{"formula": "Li6AsPS2Se6", "sg": "Cm, No. 8", "xc": "DFT (PBEsol)", "calculated bandgap energy [eV]": 1.5}